First-principles data

| Formula | Space group | Theory | Calculated band gap [eV] |
|---|---|---|---|
| Mg2MnSnO6 | R3, #146 | DFT-HSE06 | 3.38 |
| PbGe2Br6 | C2/m, #12 | DFT-HSE06 | 2.99 |
| Ir3ZnGa2 | P4/mmm, #123 | DFT-r2SCAN | 0.00 |
| TiSi2O6 | Pbca | DFT-HSE06 | 5.18 |
| CsZnAlAs2 | Cmme, #67 | r²SCAN+rVV10 | 1.23 |
| In2SnTe4 | P-42m, #111 | DFT-HSE06 | 0.40 |
| AcNiTcO6 | P312, #149 | r²SCAN+U | 0.46 |
| Cs6InAs3 | P2_1/m, #11 | DFT-HSE06 | 1.40 |
| Sr3MgPdO6 | R-3c, #167 | DFT-HSE06 | 4.01 |
| C8H12ClN3O3S | P2_1, #4 | DFT-HSE06 | 3.99 |
| RbTl2PaF8 | I-4m2 | DFT-HSE06 | 4.86 |
| K3LiOs2O9 | P6_3/mmc, #194 | DFT-r2SCAN | 0.00 |